[r2SCAN+rVV10 shifted to the HSE06 gap] LiYNpS4 [Imma]: calculated onset above band gap = 0.32 eV, onset of direct absorption at 10 per μm = 3.84 eV, direct absorption at 589 nm = 0.00 per μm, efficiency of an ideal solar cell 0.5 μm thick by direct absorption = 6.0 %
[r2SCAN+rVV10 shifted to the HSE06 gap] RbBSe3 [P21/c]: calculated onset above band gap = 0.27 eV, onset of direct absorption at 10 per μm = 3.03 eV, direct absorption at 589 nm = 0.00 per μm, efficiency of an ideal solar cell 0.5 μm thick by direct absorption = 7.5 %
[r2SCAN+rVV10 shifted to the HSE06 gap] C12H12N2O3 [P-1]: calculated onset above band gap = 0.06 eV, onset of direct absorption at 10 per μm = 3.94 eV, direct absorption at 589 nm = 0.00 per μm, efficiency of an ideal solar cell 0.5 μm thick by direct absorption = 6.2 %
[r2SCAN+U shifted to the HSE06 gap] NaCuNi2F8 [Cmmm]: calculated onset above band gap = 0.18 eV, onset of direct absorption at 10 per μm = 1.99 eV, direct absorption at 589 nm = 21 per μm, efficiency of an ideal solar cell 0.5 μm thick by direct absorption = 23.0 %